DFT results

We ran r2SCAN+rVV10 on C19H24Cl2N2O9 in P1 and found that its formation energy relative to the convex hull is 503 meV per atom, its atomization energy per atom is 4.44 eV/atom and its density ρ is 1.57 g cm⁻³.